Calculations on TiSiC2 in #160 (-1.5% (0001) biaxial strain) with DFT-PBEsol yield a lattice constant a of 3.122 Å, a lattice constant c of 16.12 Å, a density of 3.660 g/cm³, a mean distance to the nearest neighbour of 1.917 Å, a shortest distance from Si to its first shell of neighbours of 1.895 Å and a longest distance from Si to its first shell of neighbours of 1.900 Å.